First-principles data

Q: What does r2SCAN+rVV10 give for a supported 2-atom Bi cluster on hydroxylated m-HfO2(-111) bearing 2.3 terminal and 2.3 bridging OH groups per square nanometre (most stable structure that is 3D or stands on the surface)?
A: The d_min(Bi-Bi) in the cluster is 2.64 angstrom, the d_min(O_surf) is 2.81 angstrom, the sum of the Bader charges of the cluster atoms is 0.06 e, the cluster net spin magnetic moment from Hirshfeld analysis is 0.0 μ_B and the cluster/support interaction energy with the isolated cluster kept at its adsorbed geometry (positive for attraction) is 0.58 eV.